Simulation summary

* Ta-Mo compound Ta₄Mo₃ in P6/mmm, hexagonal: DFT (PBEsol) cell volume per atom 17.1 Å3/atom
* B₂NP in P3m1, trigonal, +1% biaxial strain in the (10-10) plane: DFT-LDA computed energy band gap 0.00 eV